Within r2SCAN on r2SCAN+rVV10 geometries, the reaction Sn-O + H2O → Sn-OH + H-O of one molecule with one Sn-O bond in SnO<sub>2</sub> glass (for one representative 2.04 Å Sn–O bond, attacked Sn coordinated by 7 O, leaving O by 3 Sn, at 109° and 133° to the breaking bond) (remark: barely checked against measurements; a learned potential made the glass; probably about 0.2 eV too low, to judge by coupled cluster on molecules; the search is unsure in glasses with a metal) is found to have a transition-state energy relative to the gas-phase molecule and pristine glass of 2.59 eV.
The reaction Si-O + H2 → Si-H + H-O of one molecule with one Si-O bond in Al<sub>2</sub>SiO<sub>5</sub> glass (for cleavage of an individual 1.57 Å Si–O bond chosen for a low-lying transition state, target Si bearing 4 O, departing O shared by 1 Si and 1 Al, bridging angle 147°) was studied in rev-vdW-DF2 on r2SCAN+rVV10 geometries (remark: barely checked against measurements; a learned potential made the glass; other bonds change too; probably about 0.2 eV too low, to judge by coupled cluster on molecules; the search is unsure in glasses with a metal; the highest of 2 saddles; the attacked bond doesn't fully break), where its transition-state energy relative to the gas-phase molecule and pristine glass equals 1.26 eV and its activation energy relative to the molecule's lowest-energy state next to the bond equals 1.14 eV.
The reaction Si-O + NH3 → Si-NH2 + H-O of one molecule with one Si-O bond in SiO<sub>2</sub> (amorphous, densified) (lowest of all such bonds tested) was studied in r2SCAN on r2SCAN+rVV10 geometries (remark: barely checked against measurements; the glass is a bond-switching model; probably about 0.2 eV too low, to judge by coupled cluster on molecules), where its transition-state energy relative to the gas-phase molecule and pristine glass equals 0.51 eV.
The reaction B-N + CH3OH → B-OCH3 + H-N of one molecule with one B-N bond in SiBCN glass (H atomic fraction 8%, model stoichiometry Si<sub>28</sub>B<sub>24</sub>N<sub>54</sub>C<sub>8</sub>H<sub>10</sub>) (lowest of all such bonds tested) was studied in rev-vdW-DF2 on r2SCAN+rVV10 geometries (remark: barely checked against measurements; the glass is a bond-switching model; this glass's gap and easiest reactions may be those of defects; probably about 0.2 eV too low, to judge by coupled cluster on molecules; the molecule may have easier ways to react; the attacked bond doesn't fully break), where its transition-state energy relative to the gas-phase molecule and pristine glass equals -0.75 eV.